First-principles data

CHNH₂* → CHNH* + H* on the Si-terminated Mo₃Si(110) surface
functional: harmonic transition-state theory on optB88-vdW//rev-vdW-DF2
remark: the same calculation in rev-vdW-DF2 missed its lab check on barriers
log10 of the forward rate constant in s⁻¹ at 200 °C: 2.7
log10 of the forward rate constant in s⁻¹ at 300 °C: 4.6
log10 of the forward rate constant in s⁻¹ at 400 °C: 6.0
lg(k_rev/s⁻¹) at 300 °C, site-normalised, unit coverages: 6.9

low-density amorphous structure of InGaZnO₄ at 5.24 grams per cubic centimetre, O atom (bonded to 2 Ga and 1 Zn; 3.48 Å from the defect) at interstitial H (charge +1; as a hydroxyl; nearest metals Ga at 2.4 Å, Zn at 2.5 Å, Ga at 2.7 Å, Ga at 3.4 Å and Zn at 3.5 Å)
functional: LAK on r²SCAN geometries
remark: such values missed their lab check; a learned potential made the glass
¹⁷O NMR quadrupolar coupling parameter C_Q: 5.25 MHz

stepped (0001̄) surface of 4H-SiC (bilayer step height), all other surface sites capped by H, reaction SiCl3CH3(g) → SiCl2CH3* + Cl* (dissociative adsorption) at two neighbouring atoms of a step's edge (bare Si and bare Si), 2.62 nm² supercell
functional: HSE06-D3(BJ)//r²SCAN+rVV10
remark: r2SCAN+rVV10 missed its lab check on barriers; a barrierless path may exist; a higher saddle may lie on the way; a spin crossing wasn't calculated; a structure isn't fully relaxed; its electronic state is in doubt
saddle-point energy relative to the separated reactants: -0.25 eV

Nb(110)/Ir(111) bcc/fcc interface, stack given from the bottom upwards, 5:6 matched surface cells, coherency strain up to 0.6%, azimuthal misorientation 19° between successive crystals' close-packed rows
functional: PBEsol
remark: the same calculation in r2SCAN missed its lab check; an idealized interface
work of adhesion between bottom Nb and top Ir: 5.38 J/m^2

wet-etch step in which aqueous F⁻ breaks the Si-O bond of the SiO₂ cluster model Si(OH)F₂-OSiH₃, 1 further explicit water, etchant at 1 mol/L, associative path
functional: PBE0-D3(BJ)/SMD//B3LYP-D4
remark: this method missed its lab check; with so few waters the separated reactants lie too high, so the etchant seems too reactive
Gibbs energy of activation at 25 °C taken as the largest increase from the reactants or any preceding minimum: 73.6 kJ mol⁻¹
log10 of the per-bond transition state theory rate in s⁻¹ at 25 °C in 1 M etchant: -0.1

(111)-oriented CoSi₂ with a bare surface ending in the atomic planes Si, Co, Si, Co atom (in C2CoNO3; bonded to N and 2 C, and to Si and Co of the surface) of reacted Co(CO)3(NO) (split into C2CoNO3 (on Co and Si) and CO (on Co)), areal coverage of 0.91 per square nanometer
functional: RPBE ΔSCF on r²SCAN+rVV10 geometries
remark: its lab check passed, but had no case like this; its calibration, in a metal, may not carry over; other products may be lower; less sure for a transition metal in a compound
BE(Co 2p3/2) relative to the Fermi edge with single-line experimental calibration: 779.94 eV

the gas-phase dissociative ionization e⁻ + BrO2 → BrO + O⁺ + 2 e⁻
functional: r²SCAN-D4//ωB97X-D3(BJ)
remark: not checked against measurements
E_th (thermochemical, 0 K): 16.04 eV

monoclinic Hf₀.₅Zr₀.₅O₂, space group P21/c, doped with cadmium (3.12% of cation sites) and containing 1.56% compensating oxygen vacancies, zero stress, one Zr₁₆Hf₁₅CdO₆₃ special quasirandom structure (SQS)
functional: r²SCAN+rVV10
mean atomic charge of Cd from Bader analysis: 1.33 e
mean atomic charge of Hf from Bader analysis: 2.72 e
mean atomic charge of Zr from Bader analysis: 2.68 e
mean atomic charge of O from Bader analysis: -1.35 e

bixbyite indium(III) oxide (Ia3̄), tantalum-for-indium substitution (Ta_In), 1 × 10²⁰ cm⁻³ defects in the +2 charge state on C2 indium sites, excluding phonon scattering by free carriers
functional: PBEsol (partly with r²SCAN force constants) + T-matrix and Boltzmann transport
remark: the same calculation in r2SCAN missed its lab check on dopants that give free carriers
average inverse relaxation time for phonon-defect scattering at 0.5 THz (mass term only): 0.0058 ns⁻¹
average inverse relaxation time for phonon-defect scattering at 1 THz (mass term only): 0.10 ns⁻¹
average inverse relaxation time for phonon-defect scattering at 1.5 THz (mass term only): 0.65 ns⁻¹
average inverse relaxation time for phonon-defect scattering at 2 THz (mass term only): 3.1 ns⁻¹
average inverse relaxation time for phonon-defect scattering at 3 THz (mass term only): 21 ns⁻¹
average inverse relaxation time for phonon-defect scattering at 4 THz (mass term only): 22 ns⁻¹

CH₃N(CH)CH₃* → CH₃N(C)CH₃* + H* on W(110)
functional: optB88-vdW//rev-vdW-DF2
remark: not checked against measurements
reaction energy at infinite separation of the adsorbed species: -0.57 eV

niobium phosphide (NbP) (I4₁md), unsupported nanowire of diameter 0.66 nm with its axis along [110], made, wire stoichiometry Nb₅P₅, 10 atoms in the 1D unit cell
functional: r²SCAN
remark: partly reconstructed from the ideal cut
electronic density of states at the Fermi energy, N(E_F): 0.442 states/(eV atom)

gaseous Nb(N(CH3)2)Br4
functional: ωB97X-D3(BJ)
dipole moment: 5.04 D

the reaction TiCpCl2* + AlH(CH3)2Cl* → TiHCpCl2* + Al(CH3)2Cl* on Al-terminated Al3Ti(110)
functional: harmonic transition-state theory on rev-vdW-DF2
remark: this method missed its lab check on barriers; a much lower path may exist
log10 of the site-normalized forward rate constant in s⁻¹ at unit coverages, 200 °C: 0.7
log10 of the site-normalized forward rate constant in s⁻¹ at unit coverages, 300 °C: 2.9
log10 of the site-normalized forward rate constant in s⁻¹ at unit coverages, 400 °C: 4.4

gaseous Cr(CO)5(py), py: pyridine
functional: ωB97M-V//PBE0-D3(BJ)
ground-state 2S+1: 1

bare Cu(111), ordered monolayer of the thiol C10H5F17S (R-SH → RS* + ½ H2, R = 1H,1H,2H,2H-perfluorodecyl), 2.6 molecules per nm², 1 per cell
functional: rev-vdW-DF2
remark: this kind of calculation missed its lab check; without the metal adatoms that real thiolates bind; such changes were mostly too negative
Φ_coated − Φ_uncoated: -0.19 eV

SiF₂N(CH₃)₂ adsorbate on the Ni/Si-terminated NiSi(111) facet
functional: rev-vdW-DF2
remark: this method missed its lab check
formation energy with respect to gaseous CH₄, NH₃, SiH₄, HF and H₂: -2.78 eV